MoO2(OH)2·H2O (Pc, monoclinic)
functional: r²SCAN+rVV10
mean atomic volume: 9.8 Å3/atom

CaCu5Ga2 (Immm, orthorhombic)
functional: DFT-r2SCAN
mean atomic volume: 15.4 Å3/atom